Calculations on PbCdTe2 (R-3m) with PBE (remark: doubtful) yield a density of states within about 0.2 eV of the Fermi energy of 0.096 states/eV per atom.